Simulation summary

[WC] Ga2AlN2P (P3m1, no. 156), neutral missing N atom (V_{N}) (next to 3 Al and 1 Ga), 24-atom supercell, referenced to the pure elements (remark: doubtful: it includes the strain energy of another functional's geometry): formation energy = 4.47 eV
[SevenNet-l3i5 (machine-learned potential)] In3GaAl2P6 (Pm, no. 6), neutral missing P atom (V_{P}) (site 2 of 6), 24-atom supercell, referenced to the pure elements: formation energy = 2.37 eV
[SevenNet-l3i5+D3(BJ) (machine-learned potential)] TaNb7P8 (Amm2), neutral Ta-on-Nb antisite (site 2 of 5), 32-atom cell, from the pure elements: formation energy = 0.10 eV
[MACE-MPA-0 (machine-learned potential)] Hf2ZrNi4Sb4 (I-42m, no. 121), neutral Sb-on-Hf antisite defect (Sb_{Hf}), 33-atom supercell, referenced to the pure elements: formation energy = 2.93 eV
[mBEEF] HfZr2TaN4 (P3m1, no. 156), neutral missing Hf atom (V_{Hf}), 32-atom supercell, referenced to the pure elements (remark: doubtful: it includes the strain energy of another functional's geometry): formation energy = 2.27 eV
[r2SCAN meta-GGA] SrCaSiO4 (P21/m, no. 11), neutral missing Si atom (V_{Si}), 28-atom supercell, referenced to the pure elements: formation energy = 12.04 eV
[DFT (PBEsol)] SrSnO3 (C2221, no. 20), neutral missing O atom (V_{O}) (site 2 of 4), 40-atom supercell, referenced to the pure elements: formation energy = 3.89 eV
[PET-OMAD-S (machine-learned potential)] Ag6InGa8 (R-3), neutral Ga vacancy (9-fold site), 30-atom cell, from the pure elements: formation energy = 0.48 eV